First-principles data

K2SnHCl5 (space group Cmc21), 119Sn Mössbauer spectrum by r2SCAN+rVV10 => δ(Sn) relative to CaSnO$_{3}$ or SnO$_{2}$ 4.37 mm/s, Sn Mössbauer ΔE$_{Q}$ 0.60 mm/s, main component V$_{zz}$ of the EFG tensor at Sn -7.08 ×10²¹ V/m², EFG asymmetry parameter η at the Sn site 0.35
YCu2Zn5 (space group Immm) by r²SCAN => Re(ε) at 633 nm -16, ε″(633 nm) 12
triclinic Bi$_{2}$Te$_{7}$Cl$_{8}$ (space group No. 2) by r2SCAN+rVV10 => hole effective mass along [100] 0.39 mₑ, hole effective mass m$_{h}$* at 4° from the (001) normal 1.8 mₑ, effective hole mass along a direction 8 degrees from the crystallographic b axis 3.5 mₑ
K3Tl3HgBr8 (space group R-3m) by HSE06 => calculated bandgap 3.00 eV
monoclinic Au(HF$_{2}$)F$_{4}$ (space group No. 5) by r2SCAN+rVV10 => mean Bader atomic volume of gold 11.4 Å3, mean Bader atomic volume of hydrogen 0.8 Å3, mean Bader atomic volume of fluorine 13.5 Å3
monoclinic C$_{6}$H$_{8}$FeN$_{10}$O$_{2}$S$_{2}$ (space group No. 15) by r2SCAN+rVV10 => ε″ (interband, 3 eV) 0.64, ε″ (interband, 5 eV) 0.59
C12H6O4S2 (space group P21/c) by r2SCAN+rVV10 => Bader partial charge averaged over C sites 0.27 e, Bader partial charge averaged over H sites 0.13 e, Bader partial charge averaged over O sites -1.18 e, Bader partial charge averaged over S sites 0.30 e
orthorhombic Y$_{2}$ReB$_{6}$ (space group No. 55) by r²SCAN => elastic constant C$_{44}$ 199 GPa, elastic constant C$_{55}$ 204 GPa, elastic constant C$_{66}$ 198 GPa
monoclinic NaLiPdF$_{5}$ (space group No. 15) by r²SCAN => formation energy relative to the convex hull 28 meV per atom, crystal binding energy relative to isolated atoms 3.69 eV atom⁻¹, crystallographic density D$_{x}$ 3.60 g/cm³
tetragonal RuRh$_{3}$In$_{4}$ (space group No. 123) by r²SCAN => Ru 4d PDOS at E$_{F}$ (states/eV/Ru atom) 0.55, Rh 4d PDOS at E$_{F}$ (states/eV/Rh atom) 0.34, In 5s PDOS at E$_{F}$ (states/eV/In atom) 0.008, In 5p PDOS at E$_{F}$ (states/eV/In atom) 0.11
tetragonal Mg$_{4}$Ga$_{2}$N (space group No. 141) by r²SCAN (remark: metallic, and in good metals electrons carry most of the heat) => B/G 1.19, longitudinal elastic wave velocity (v$_{l}$) 6.52 km/s, shear-wave speed c$_{s}$ 4.10 km/s, average sound velocity 4.52 km/s, Debye temperature 532 K, κ$_{min}$ 1.3 W m⁻¹ K⁻¹
Cs3Ca2F7 (space group I4/mmm) by r2SCAN + spin-orbit coupling => spin splitting of the valence band 0.00 meV, valence-band spin-splitting coefficient α 0.00 eV Å, spin splitting Δ$_{CB}$ 0.00 meV, spin-splitting parameter α of the conduction band 0.00 eV Å
monoclinic Fr$_{2}$Zn$_{3}$F$_{8}$ (space group No. 12) by r²SCAN => Zn 3d PDOS per atom integrated over occupied states 10, VBM-referenced center of mass of the occupied Zn 3d partial DOS -2.99 eV, F 2p PDOS per atom integrated over occupied states 5.8, VBM-referenced center of mass of the occupied F 2p partial DOS -2.38 eV
hexagonal P$_{4}$O$_{10}$ by r2SCAN+rVV10 => ΔE$_{f}$ -2.10 eV atom⁻¹ [experiment: formation enthalpy = -2984 kJ/mol, or -2.2091 eV/atom (hexagonal, single crystal, 298.15 K, relative to white phosphorus)]
monoclinic Zr$_{2}$AlSi (space group No. 11) by r²SCAN => ε″ (interband, 0.5 eV) 28, ε″ (interband, 0.75 eV) 25, ε″ (interband, 1 eV) 21, ε″ (interband, 1.25 eV) 22, ε″ (interband, 1.5 eV) 21, ε″ (interband, 2 eV) 17
ZrTi2Zn9 (space group R-3m) by r²SCAN => main component V$_{zz}$ of the EFG tensor at Zr -0.42 ×10²¹ V/m², EFG asymmetry parameter η at the Zr site 0.00, Zr quadrupolar coupling constant C$_{Q}$ (absolute value) 1.80 MHz, highest NQR transition frequency for Zr 0.540 MHz, main component V$_{zz}$ of the EFG tensor at Ti 0.04 ×10²¹ V/m², EFG asymmetry parameter η at the Ti site 0.00
monoclinic P$_{2}$Se (space group No. 8) by r2SCAN+rVV10 shifted to the HSE06 gap => calculated offset of the absorption onset above the band gap 0.81 eV, direct absorption onset at α = 10 μm⁻¹ 2.65 eV, direct contribution to the absorption coefficient at 589 nm 1.4 per μm, maximum theoretical PV efficiency for a 0.5-micrometer-thick absorber (direct absorption only) 12.3 %
triclinic Fe$_{3}$OF$_{5}$ (space group No. 1) by r2SCAN+U => mean atomic volume 11.8 A^3/atom
tetragonal Ni$_{5}$Cu$_{2}$Zn (space group No. 139) by r²SCAN => Ni 3d PDOS per atom integrated over occupied states 8.9, E$_{F}$-referenced center of mass of the occupied Ni 3d partial DOS -1.80 eV, Cu 3d PDOS per atom integrated over occupied states 9.7, E$_{F}$-referenced center of mass of the occupied Cu 3d partial DOS -2.98 eV, Zn 3d PDOS per atom integrated over occupied states 10, E$_{F}$-referenced center of mass of the occupied Zn 3d partial DOS -7.30 eV
Ca2Co2RhIr2B4 (space group Fmmm) by r²SCAN => elastic constant C$_{11}$ 363 GPa, elastic constant C$_{12}$ 97.6 GPa, elastic constant C$_{13}$ 117 GPa, elastic constant C$_{22}$ 244 GPa, elastic constant C$_{23}$ 141 GPa, elastic constant C$_{33}$ 352 GPa
Pd6PtAg5 (space group Immm) by r²SCAN => Re(ε) at 633 nm -9.0, ε″(633 nm) 16
monoclinic Ba$_{2}$CuF$_{7}$ (space group No. 15) by r²SCAN => bandgap pressure coefficient α$_{P}$ 5.0 meV/GPa, calculated volume deformation potential of the band gap a$_{V}$ -0.24 eV, calculated a$_{V}$ (lowest direct gap) -0.24 eV, hydrostatic bulk modulus 48.1 GPa
tetragonal Ti$_{5}$FeRh$_{4}$ (space group No. 123) by r²SCAN => μ_Fe 1.71 Bohr magnetons
monoclinic HfZrTiNi$_{3}$PdAs$_{4}$ (space group No. 6) by r²SCAN => density of states at the Fermi level 0.14 per eV per atom
orthorhombic La$_{5}$Sn$_{4}$ (space group No. 62), Mössbauer signal from 119Sn nuclei by r²SCAN => mean isomer shift δ with respect to CaSnO$_{3}$ or SnO$_{2}$ 1.91 mm/s
tetragonal K$_{2}$NiF$_{4}$ (space group No. 139) by HSE06 => calculated lowest direct bandgap 6.37 eV
monoclinic PdPtBi (space group No. 12) by r²SCAN => elastic constant C$_{11}$ 147 GPa, elastic constant C$_{12}$ 85.1 GPa, elastic constant C$_{13}$ 81.2 GPa, elastic constant C$_{22}$ 123 GPa, elastic constant C$_{23}$ 72.6 GPa, elastic constant C$_{33}$ 88.6 GPa
triclinic ordered VI$_{0.5}$Br$_{2.5}$ (space group No. 1) by r2SCAN+U+rVV10 => average electron effective mass 44.00 mₑ
rhombohedral Sc$_{7}$Cl$_{12}$ (space group No. 146) by r²SCAN => valence-band hole effective mass within the ab plane 38 mₑ, m*$_{h}$,∥c 28 mₑ
rhombohedral ordered Sr$_{0.25}$Ca$_{0.75}$Al$_{2}$ (space group No. 160) by r²SCAN => Sr 4d PDOS at E$_{F}$ (states/eV/Sr atom) 0.43, Ca 3d PDOS at E$_{F}$ (states/eV/Ca atom) 0.38, Al 3p PDOS at E$_{F}$ (states/eV/Al atom) 0.34
monoclinic Mg$_{2}$PdGa$_{2}$ (space group No. 12) by r²SCAN => spectral width of the indefinite-permittivity range 0.00 eV, mean interband ε″ (800–2500 nm) 42
Y2CI2 (space group P-3m1) by r2SCAN+rVV10 => ΔE$_{f}$ -1.21 eV atom⁻¹